## NiSi2 (Fm-3m), Li diffusion via vacancies, replacing silicon, with a silicon-site vacancy as its partner
r2SCAN results
remark: not checked against measurements; an upper bound; activation energies built on it missed their lab check
migration energy for three-dimensional diffusion: 1.46 eV
peak energy of the highest impurity–vacancy exchange step, measured from the most strongly bound impurity–vacancy pair: 0.82 eV